Computed values

| Compound | Case | Theory | Remark | Result |
|---|---|---|---|---|
| a-In–Ga–Zn–O with cation ratio In:Ga:Zn = 1:1:4 | O atom (neighbours Ga at 1.87 Å (which has 4 O), Zn at 2.00 Å (4 O), Zn at 2.07 Å (4 O), Zn at 2.15 Å (4 O); 3.15 Å from the defect) at an O vacancy (charge +2; the missing O was bonded to 1 In, 1 Ga and 2 Zn; nearest metals Zn at 2.6 Å, In at 2.6 Å, Ga at 2.7 Å, Zn at 2.8 Å and Ga at 3.2 Å), 1 eV broadening, energy scale calibrated to ZnO's measured peak | r2SCAN with a full core hole | such values missed their lab check; a learned potential made the glass | photon energy at which the O K-edge absorption cross section first reaches 0.25 Mb 532.30 eV; intensity-weighted mean energy of the O K-edge absorption (528–548 eV) 538.35 eV; energy position of peak 1 of 3 in the O K-edge X-ray absorption near-edge structure 533.8 eV; absorption peak position E$_{peak}$ at the O K edge (peak 2 of 3) 536.5 eV; photon energy at the 3rd of 3 O K-edge absorption maxima 544.3 eV |
| amorphous InGaZnO4 (cooled at 3 K/ps) | mean spectrum of 64 random O atoms, defect-free, 1 eV broadening, energy scale calibrated to ZnO's measured peak | LAK with a full core hole on r2SCAN geometries | such values missed their lab check; a learned potential made the glass | photon energy at which the O K-edge absorption cross section first reaches 0.25 Mb 532.03 eV; intensity-weighted mean energy of the O K-edge absorption (528–548 eV) 538.50 eV; O K-edge absorption peak energy (single peak) 534.4 eV |
| amorphous In-Zn mixed oxide with a molar In-to-Zn ratio of 2:1 | O atom (neighbours Zn at 2.05 Å (which has 5 O), In at 2.09 Å (6 O), Zn at 2.10 Å (5 O), In at 2.13 Å (6 O)), defect-free, quenched sample 1, 1 eV broadening, energy scale calibrated to ZnO's measured peak | r2SCAN with half a core hole | such values missed their lab check; a learned potential made the glass | photon energy at which the O K-edge absorption cross section first reaches 0.25 Mb 531.59 eV; intensity-weighted mean energy of the O K-edge absorption (528–548 eV) 538.56 eV; energy position of peak 1 of 4 in the O K-edge X-ray absorption near-edge structure 533.5 eV; absorption peak position E$_{peak}$ at the O K edge (peak 2 of 4) 536.4 eV; photon energy at the 3rd of 4 O K-edge absorption maxima 539.6 eV; energy position of peak 4 of 4 in the O K-edge X-ray absorption near-edge structure 541.7 eV |
| a-In–Ga–Zn–O with cation ratio In:Ga:Zn = 5:1:3 | O atom (neighbours Ga at 1.93 Å (which has 4 O), Zn at 2.09 Å (5 O), In at 2.15 Å (5 O), In at 2.18 Å (6 O)), defect-free, quenched sample 2, 1 eV broadening, energy scale calibrated to ZnO's measured peak | r2SCAN with a full core hole | such values missed their lab check; a learned potential made the glass | photon energy at which the O K-edge absorption cross section first reaches 0.25 Mb 532.24 eV; intensity-weighted mean energy of the O K-edge absorption (528–548 eV) 538.29 eV; energy position of peak 1 of 3 in the O K-edge X-ray absorption near-edge structure 534.3 eV; absorption peak position E$_{peak}$ at the O K edge (peak 2 of 3) 536.5 eV; photon energy at the 3rd of 3 O K-edge absorption maxima 539.5 eV |
| amorphous Ga-Zn mixed oxide with a molar Ga-to-Zn ratio of 1:2 | O atom (neighbours Ga at 1.86 Å (which has 4 O), Ga at 1.91 Å (3 O), Zn at 1.99 Å (4 O); 2.02 Å from the defect) at an O vacancy (charge 0; the missing O was bonded to 1 Ga and 3 Zn; nearest metals Ga at 1.4 Å, Zn at 2.0 Å, Zn at 2.4 Å, Zn at 2.5 Å and Ga at 3.4 Å), 1 eV broadening, energy scale calibrated to ZnO's measured peak | LAK with a full core hole on r2SCAN geometries | such values missed their lab check; a learned potential made the glass; includes a lasting rearrangement of the glass | photon energy at which the O K-edge absorption cross section first reaches 0.25 Mb 532.47 eV; intensity-weighted mean energy of the O K-edge absorption (528–548 eV) 538.39 eV; energy position of peak 1 of 2 in the O K-edge X-ray absorption near-edge structure 534.7 eV; absorption peak position E$_{peak}$ at the O K edge (peak 2 of 2) 545.7 eV |
| amorphous In-Ga-Zn oxide (In:Ga:Zn = 3:1:2) | O atom (neighbours Ga at 1.99 Å (which has 5 O), Ga at 2.02 Å (5 O), Zn at 2.12 Å (4 O), In at 2.25 Å (6 O)), defect-free, quenched sample 7, 1 eV broadening, energy scale calibrated to ZnO's measured peak | r2SCAN with a full core hole | such values missed their lab check; a learned potential made the glass | photon energy at which the O K-edge absorption cross section first reaches 0.25 Mb 531.99 eV; intensity-weighted mean energy of the O K-edge absorption (528–548 eV) 538.68 eV; energy position of peak 1 of 3 in the O K-edge X-ray absorption near-edge structure 534.7 eV; absorption peak position E$_{peak}$ at the O K edge (peak 2 of 3) 540.5 eV; photon energy at the 3rd of 3 O K-edge absorption maxima 546.2 eV |
| amorphous In-Zn oxide (In:Zn = 1:5) | O atom (neighbours Zn at 1.96 Å (which has 4 O), Zn at 2.00 Å (4 O), Zn at 2.12 Å (4 O), In at 2.24 Å (6 O)), defect-free, quenched sample 6, 1 eV broadening, energy scale calibrated to ZnO's measured peak | r2SCAN with half a core hole | such values missed their lab check; a learned potential made the glass | photon energy at which the O K-edge absorption cross section first reaches 0.25 Mb 531.21 eV; intensity-weighted mean energy of the O K-edge absorption (528–548 eV) 538.61 eV; energy position of peak 1 of 2 in the O K-edge X-ray absorption near-edge structure 533.6 eV; absorption peak position E$_{peak}$ at the O K edge (peak 2 of 2) 538.8 eV |
| amorphous Ga-Zn mixed oxide with a molar Ga-to-Zn ratio of 5:1 | O atom (neighbours Ga at 1.77 Å (which has 4 O), Zn at 1.86 Å (4 O), Ga at 1.88 Å (4 O)), defect-free, quenched sample 2, 1 eV broadening, energy scale calibrated to ZnO's measured peak | r2SCAN with a full core hole | such values missed their lab check; a learned potential made the glass | photon energy at which the O K-edge absorption cross section first reaches 0.25 Mb 533.03 eV; intensity-weighted mean energy of the O K-edge absorption (528–548 eV) 539.02 eV; energy position of peak 1 of 4 in the O K-edge X-ray absorption near-edge structure 535.6 eV; absorption peak position E$_{peak}$ at the O K edge (peak 2 of 4) 537.4 eV; photon energy at the 3rd of 4 O K-edge absorption maxima 544.3 eV; energy position of peak 4 of 4 in the O K-edge X-ray absorption near-edge structure 546.6 eV |
| amorphous In-Zn mixed oxide with a molar In-to-Zn ratio of 1:2 | O atom (neighbours Zn at 1.95 Å (which has 4 O), Zn at 2.03 Å (4 O), In at 2.06 Å (6 O), Zn at 2.26 Å (5 O)), defect-free, quenched sample 7, 1 eV broadening, energy scale calibrated to ZnO's measured peak | LAK with a full core hole on r2SCAN geometries | such values missed their lab check; a learned potential made the glass | photon energy at which the O K-edge absorption cross section first reaches 0.25 Mb 531.24 eV; intensity-weighted mean energy of the O K-edge absorption (528–548 eV) 538.65 eV; energy position of peak 1 of 2 in the O K-edge X-ray absorption near-edge structure 532.9 eV; absorption peak position E$_{peak}$ at the O K edge (peak 2 of 2) 541.9 eV |
| amorphous Ga-Zn mixed oxide with a molar Ga-to-Zn ratio of 2:1 | O atom (neighbours Ga at 1.81 Å (which has 4 O), Ga at 1.83 Å (4 O), Zn at 2.04 Å (5 O)), defect-free, quenched sample 7, 1 eV broadening, energy scale calibrated to ZnO's measured peak | r2SCAN with half a core hole | such values missed their lab check; a learned potential made the glass | photon energy at which the O K-edge absorption cross section first reaches 0.25 Mb 532.57 eV; intensity-weighted mean energy of the O K-edge absorption (528–548 eV) 539.03 eV; energy position of peak 1 of 2 in the O K-edge X-ray absorption near-edge structure 536.7 eV; absorption peak position E$_{peak}$ at the O K edge (peak 2 of 2) 544.1 eV |
| a-In–Ga–Zn–O with cation ratio In:Ga:Zn = 1:2:1 | O atom (neighbours Ga at 1.88 Å (which has 4 O), Zn at 2.00 Å (4 O), Zn at 2.06 Å (4 O), In at 2.37 Å (7 O)), defect-free, quenched sample 5, 1 eV broadening, energy scale calibrated to ZnO's measured peak | r2SCAN with a full core hole | such values missed their lab check; a learned potential made the glass | photon energy at which the O K-edge absorption cross section first reaches 0.25 Mb 532.34 eV; intensity-weighted mean energy of the O K-edge absorption (528–548 eV) 538.36 eV; energy position of peak 1 of 3 in the O K-edge X-ray absorption near-edge structure 534.5 eV; absorption peak position E$_{peak}$ at the O K edge (peak 2 of 3) 537.6 eV; photon energy at the 3rd of 3 O K-edge absorption maxima 544.3 eV |
| amorphous Ga-Zn mixed oxide with a molar Ga-to-Zn ratio of 1:5 | O atom (neighbours Ga at 1.89 Å (which has 4 O), Zn at 1.92 Å (3 O), Zn at 2.15 Å (4 O), Zn at 2.25 Å (5 O)), defect-free, quenched sample 3, 1 eV broadening, energy scale calibrated to ZnO's measured peak | r2SCAN with half a core hole | such values missed their lab check; a learned potential made the glass | photon energy at which the O K-edge absorption cross section first reaches 0.25 Mb 532.02 eV; intensity-weighted mean energy of the O K-edge absorption (528–548 eV) 538.47 eV; O K-edge absorption peak energy (single peak) 536.0 eV |
| amorphous In-Ga-Zn oxide (In:Ga:Zn = 3:2:1) | O atom (neighbours In at 2.11 Å (which has 5 O), In at 2.15 Å (6 O), In at 2.22 Å (6 O), In at 2.40 Å (6 O)), defect-free, quenched sample 7, 1 eV broadening, energy scale calibrated to ZnO's measured peak | LAK with a full core hole on r2SCAN geometries | such values missed their lab check; a learned potential made the glass | photon energy at which the O K-edge absorption cross section first reaches 0.25 Mb 531.32 eV; intensity-weighted mean energy of the O K-edge absorption (528–548 eV) 538.31 eV; energy position of peak 1 of 3 in the O K-edge X-ray absorption near-edge structure 533.6 eV; absorption peak position E$_{peak}$ at the O K edge (peak 2 of 3) 537.4 eV; photon energy at the 3rd of 3 O K-edge absorption maxima 543.5 eV |
| amorphous In-Ga-Zn oxide (In:Ga:Zn = 2:1:1) | O atom (neighbours In at 2.05 Å (which has 5 O), In at 2.12 Å (5 O), In at 2.13 Å (6 O)), defect-free, quenched sample 6, 1 eV broadening, energy scale calibrated to ZnO's measured peak | r2SCAN with half a core hole | such values missed their lab check; a learned potential made the glass | photon energy at which the O K-edge absorption cross section first reaches 0.25 Mb 531.20 eV; intensity-weighted mean energy of the O K-edge absorption (528–548 eV) 538.28 eV; energy position of peak 1 of 3 in the O K-edge X-ray absorption near-edge structure 533.0 eV; absorption peak position E$_{peak}$ at the O K edge (peak 2 of 3) 537.4 eV; photon energy at the 3rd of 3 O K-edge absorption maxima 540.2 eV |
| amorphous In-Ga-Zn oxide (In:Ga:Zn = 1:4:1) | O atom (neighbours Ga at 1.87 Å (which has 4 O), Ga at 1.94 Å (6 O), Zn at 1.95 Å (4 O), Zn at 2.39 Å (5 O)), defect-free, quenched sample 8, 1 eV broadening, energy scale calibrated to ZnO's measured peak | r2SCAN with half a core hole | such values missed their lab check; a learned potential made the glass | photon energy at which the O K-edge absorption cross section first reaches 0.25 Mb 532.69 eV; intensity-weighted mean energy of the O K-edge absorption (528–548 eV) 539.22 eV; energy position of peak 1 of 3 in the O K-edge X-ray absorption near-edge structure 535.0 eV; absorption peak position E$_{peak}$ at the O K edge (peak 2 of 3) 537.7 eV; photon energy at the 3rd of 3 O K-edge absorption maxima 539.4 eV |
| amorphous In-Ga mixed oxide with a molar In-to-Ga ratio of 1:5 | O atom (neighbours Ga at 1.87 Å (which has 4 O), Ga at 1.89 Å (5 O), Ga at 1.99 Å (5 O)), defect-free, quenched sample 5, 1 eV broadening, energy scale calibrated to ZnO's measured peak | LAK with a full core hole on r2SCAN geometries | such values missed their lab check; a learned potential made the glass | photon energy at which the O K-edge absorption cross section first reaches 0.25 Mb 532.56 eV; intensity-weighted mean energy of the O K-edge absorption (528–548 eV) 539.11 eV; energy position of peak 1 of 3 in the O K-edge X-ray absorption near-edge structure 534.3 eV; absorption peak position E$_{peak}$ at the O K edge (peak 2 of 3) 539.4 eV; photon energy at the 3rd of 3 O K-edge absorption maxima 545.4 eV |
| a-In–Ga–Zn–O with cation ratio In:Ga:Zn = 3:1:1 | O atom (neighbours In at 2.01 Å (which has 4 O), In at 2.14 Å (5 O), In at 2.24 Å (6 O); 2.52 Å from the defect) at an O vacancy (charge 0; the missing O was bonded to 2 In and 1 Ga; nearest metals In at 1.6 Å, Ga at 1.7 Å, In at 2.2 Å, In at 3.1 Å and Zn at 3.5 Å), 1 eV broadening, energy scale calibrated to ZnO's measured peak | LAK with a full core hole on r2SCAN geometries | such values missed their lab check; a learned potential made the glass | photon energy at which the O K-edge absorption cross section first reaches 0.25 Mb 530.83 eV; intensity-weighted mean energy of the O K-edge absorption (528–548 eV) 538.17 eV; energy position of peak 1 of 3 in the O K-edge X-ray absorption near-edge structure 533.4 eV; absorption peak position E$_{peak}$ at the O K edge (peak 2 of 3) 539.8 eV; photon energy at the 3rd of 3 O K-edge absorption maxima 546.5 eV |